compound  symmetry  case  method  remark  ΔH_f [eV atom⁻¹]
LaNi2SbN  Cmcm  -  DFT-LDA  doubtful: it includes the strain energy of another functional's geometry  -0.80
Sc2PdAu  P4/mmm  -  DFT (PBEsol)  -  -0.86
ScTiIr  Pnma  -  r2SCAN-L  doubtful: it includes the strain energy of another functional's geometry  -0.83
NiAu2Zn2  C2/m  -  SevenNet-l3i5 (machine-learned potential)  -  -0.16
Nb2Ni2GeSi  Pmc2_1  -  r2SCAN+rVV10  -  -0.66
BaPd5Au7  Imm2  -  DFT (PBEsol)  -  -0.22
YBi2Cu3O6  C2/m  -  DFT-LDA  doubtful: it includes the strain energy of another functional's geometry  -1.55
TaMo3  C2/m  -  optB88-vdW  doubtful: it includes the strain energy of another functional's geometry  -0.12
MgHg3SeTe3  Pmm2  -  GAM  -  -0.18
W7Ag  Cmmm  -  hybrid DFT (HSE06)  doubtful: it includes the strain energy of another functional's geometry  0.20
NbIrCuAl  F-43m  -  DFT (PBEsol)  -  -0.49
LaPtI  P-3m1  sheet, 1 layer  PET-MAD-S 1.6+D3(BJ) (machine-learned potential)  -  -1.54
Sb2SnSe5  P1  -  DFT-LDA  doubtful: it includes the strain energy of another functional's geometry  -0.11
SrAg5Al7  Imm2  -  vdW-DF-cx  doubtful: it includes the strain energy of another functional's geometry  -0.18
HfNbSe3Te  Pm  -  revTPSS  doubtful: it includes the strain energy of another functional's geometry  -0.97
Mg8Pd2Sn3  Cmmm  -  hybrid DFT (HSE06)  doubtful: it includes the strain energy of another functional's geometry  -0.33
Ta2Pb2Se3S  Cm  -  DFT (PBEsol)  -  -0.76
Rh5Co8Ni3  P3m1  -  AM05  doubtful: it includes the strain energy of another functional's geometry  0.08
W2CoPt  I4/mmm  -  r2SCAN+rVV10  -  -0.01
CsHgBrI2  P21/m  -  r2SCAN+SOC  doubtful: it includes the strain energy of another functional's geometry  -1.17
Ni3AlZn2Ga  C2/m  -  MACE-MPA-0 (machine-learned potential)  -  -0.34
Ca4Zn2N2BiSb  Pm  -  DFT (r2SCAN)  -  -0.88
Zr6Cu2PN  C2/m  -  hybrid DFT (HSE06)  -  -0.78
ordered Ta2W0.5Mo0.5  P4/mmm  -  DFT (PBEsol)  -  -0.11